Calculated properties

Crystal, Symmetry, Case, Method, Remark, Result
ZnC2S2O6F6, R-3, -, r2SCAN+rVV10 and r2SCAN, -, frequency of the strongest IR mode 1219 cm^-1; band strength A of the most intense IR absorption 3809 km/mol; total integrated IR intensity 6934 km/mol; frequency of the highest polar LO mode 1311 cm^-1
As2LaP, #6, 300 K, r2SCAN meta-GGA, "metallic, and in good metals electrons carry most of the heat; the lattice part leaves out scattering by electrons, so may be too high", lattice thermal conductivity κ_L 5.6 W/(m K); isotope-pure lattice thermal conductivity (LTC) 5.6 W/(m K); lattice thermal conductivity κ_L for 100 nm grains 3.9 W/(m K); thermal diffusivity due to phonons 3.4 mm²/s; volumetric heat capacity at constant volume 1.64 MJ/(m³ K); heat-capacity-weighted anharmonic phonon linewidth as a percentage of frequency 1.0